When interstitial Mg in GaAl3P4 (P-43m) (an ordered alloy) is calculated with DD-RSH-CAM (remark: a further charge may be stable; a lower state may be missing; this method missed its lab check), the maximum stable charge state is 2 e and the minimum stable charge state is 0.00 e. We ran r²SCAN on Ga on Al's site next to Ge on Al's site in alpha-Al2O3 (R-3c) (charge +1) and found that its average net Bader charge of 3 oxygen atoms at a distance of 1.5 Å from the defect centre is -1.51 e, its average net Bader charge of 3 oxygen atoms at a distance of 2.7 Å from the defect centre is -1.56 e, its average net Bader charge of 3 oxygen atoms at a distance of 2.8 Å from the defect centre is -1.54 e and its average net Bader charge of 5 aluminum atoms at a distance of 2.9 Å from the defect centre is 2.52 e. We ran optB88-vdW//rev-vdW-DF2 on the elementary step SiH₂I₂* → SiH₂I* + I* on the Co/Si-terminated CoSi(100) surface precovered by 1.3 iPr-amd nm⁻² (1.56 nm² cell, iPr-amd: N,N'-diisopropylacetamidinate) (remark: the same calculation in rev-vdW-DF2 missed its lab check on clean surfaces' barriers; the clean surface's cell may differ in width) and found that its transition-state energy relative to that on the clean surface, both referenced to the gas phase is 0.78 eV. When the etch step *Mg + *OH + HCl(g) + H2O(g) → *Mg-Cl + H2O(g) + H2O(g) (HCl turning OH into H2O, with H2O as the proton's relay) on hydroxylated MgO (111) at a bridging-OH coverage of 13.1 per square nanometre (cell area 0.91 nm²) is calculated with transition-state theory on HSE06-D3(BJ)//r²SCAN+rVV10 (remark: not checked against measurements; a higher saddle may lie on the way; a lower path may exist; the products lie above the transition state; the saddle covers only a later part of the step; the saddle may be that of another motion), the log10(k/s⁻¹) at 25 °C, from an intermediate is -1.9, the log10(k/s⁻¹) at 250 °C, from an intermediate is 4.6 and the log10(k/s⁻¹) at 600 °C, from an intermediate is 8.1. When rutile TiO2 with 3 B for Ti and 1 interstitial B in 16 formula units (lowest arrangement found, stress-free, space group P1, the ideal rutile cell's axes a ≤ b) is calculated with PBEsol (remark: not checked against measurements; the rutile cell can't hold a distortion that may lower it; undoped rutile TiO2 comes out much too soft; includes local shifts around the defects), the mean polar displacement Δ_Ti along a is 0.071 Å, the mean Ti polar displacement ⟨u_b⟩ is 0.034 Å and the average polar displacement of Ti along c is 0.029 Å. We ran RPBE on r²SCAN geometries on a recoiling Sb atom in Sb₂Te₃ (antimony(III) telluride) (tetradymite structure, primary knock-on atom coordinated by 6 Te, 140-atom simulation cell at 0 K with the r2SCAN+rVV10 lattice, recoil roughly parallel to one bond, toward the neighbour (about 3° off), 3° from the nearest bond direction, 54° from [0001], straight-line path passing 0.1 Å from the Te atom 3.0 Å ahead, single 14.3 eV recoil event) (remark: not checked against measurements) and found that its trajectory maximum of E_pot − E_pot(perfect crystal) is 9.87 eV. We ran PBEsol on the band of the bend of OH bonded to Al (2 modes per cell) at the reacting site after the step O-H* + HfCl4 → O-HfCl3* + HCl on AlN(10-10) slab with a single H adsorbed on every top-layer N and a single OH on every top-layer Al (0.9 nm² surface cell) (remark: not checked against measurements; the product may have lower forms) and found that its surface-normal component of the infrared intensity per cell is 39 km/mol. We ran LAK on r²SCAN geometries on an O atom (bonded to 4 Zn at 1.95 to 2.06 Å) in amorphous Ga-Zn oxide (Ga:Zn = 1:1) (defect-free, quenched sample 7) (remark: such values missed their lab check; a learned potential made the glass) and found that its ¹⁷O quadrupolar coupling constant C_Q is -1.33 MHz. When an F atom (bonded to 2 Cu of the surface; F-surface Cu 2.05 to 2.10 Å; one of 2 alike) of reacted SF6 (split into F3S (with no bond to the surface) and 3 × F (on Cu)) on bare Cu(100) slab (coverage 0.99 × 10¹⁴ cm⁻²) is calculated with r²SCAN+rVV10 (remark: other products may be lower), the vertical position with respect to the top non-H surface atom prior to adsorption is 1.6 Å. When the reaction GeH4(g) + H* → GeH3* + H2(g) (exchange with a surface group; the molecule's Ge atom gives one of its own H atoms to the leaving group, and takes the surface's) at a surface Ge atom on hydrogen-terminated Ge(111) surface (1.25 nm² supercell) is calculated with ωB97M-V//r²SCAN+rVV10 with a CCSD(T) cluster correction (remark: not checked against measurements), the transition-state energy relative to the adsorbed state is 2.22 eV, the TS energy vs. separated reactants is 2.06 eV, the activation energy of the reverse reaction starting from the adsorbed products is 2.54 eV and the overall reaction barrier, maximum energy rise from any state to a subsequent state, including product desorption is 2.22 eV. When the reaction Ni* + 2 F* + 2 Zn(C2H5)2(g) → Ni vacancy + Ni(C2H5)2(g) + 2 ZnF(C2H5)(g) at a top Ni atom (originally bonded to 5 F) on NiF₂ surface with (110) orientation (1.20 nm² supercell) is calculated with RPBE//r²SCAN+rVV10 (remark: r2SCAN+rVV10 missed its lab check on which materials etch), the overall reaction energy per removed atom is 1.85 eV. We ran r²SCAN molecular dynamics on one impact of a neutral 5 eV O atom on WSe₂ monolayer (incidence along the surface normal, lateral distance 0.51 Å to an Se at the top and 1.48 Å to a W 1.7 Å below the top, slab temperature 0 K, at peak projectile force) (remark: one trajectory, not a mean) and found that its force felt by the impacting particle is 42.2 eV/Å, its nearest-neighbour projectile–Se separation d_NN is 1.29 Å and its projectile depth d below the host's uppermost atom (d < 0 above it) is -1.17 Å.